First-principles data

When a neutral B atom on C's site in H-covered 4H-SiC(000-1) (0.98 nm² cell) is calculated with RPBE//r2SCAN+rVV10 (remark: r2SCAN+rVV10 missed its lab check), the segregation energy from the fifth atomic layer to the top atomic layer (negative if favourable) is -0.20 eV, the segregation energy from the fifth atomic layer to the third atomic layer (negative if favourable) is -0.02 eV and the segregation energy from the fifth atomic layer to the top atomic layer, with that site's H gone to the gas as ½ H2 (negative if favourable) is 0.80 eV.